First-principles data

Q: What does DFT-r2SCAN give for a (110)-oriented surface of tetragonal Mg2CoRh5B2 (P4/mbm, no. 127)?
A: The γ_surf is 2.09 J/m^2.